Simulation summary

crystal & case & theory & remark & open-circuit longitudinal sound velocity along the c axis [km s⁻¹] \\
\hline
wurtzite-type AlN with magnesium substituted on 16.7% and titanium on 16.7% of the cation sites & (0001)-oriented film at -1% biaxial strain, single Al$_{32}$Mg$_8$Ti$_8$N$_{48}$ special quasirandom structure & r²SCAN & not checked against measurements & 9.68 \\